Calculated properties

compound; symmetry; system; method; remark; result
C1 Si1 Sn2; P-4m2; -; GGA-PBEsol; -; lowest zone-center optical phonon frequency (negative if imaginary) 82.51 cm^-1
Mn1 Na5 O5; C2/c; spin-restricted; PBE+U; -; V/N 14 Å3/atom
Ba2 Ni1 Pr1 Se5; Cmc2₁; -; GGA-PBE; -; V/N 31 Å3/atom
CoNi3Ge2Si2; Pm; +0.5% uniaxial strain along [001]; WC; -; electronic DOS in a window of about ±0.2 eV centered on the Fermi energy 0.310 states/eV per atom
Ag2 As1 O4 Tl1; I-42m; -; GGA-PBE; -; V/N 17 Å3/atom
C1 N5 Ta1 W5; P3m1; -; r²SCAN; -; formation energy from the elements 0.0 eV atom⁻¹
Al1 O4 Ta1; C2/c; 3 GPa; r²SCAN; doubtful: it includes the strain energy of another functional's geometry; enthalpy with the P-4m2 phase taken as zero -176.4 meV/atom
O8 Ti3 W1; C2/m; +1% (001) biaxial strain; GGA-PBEsol; doubtful; V/N 11 Å3/atom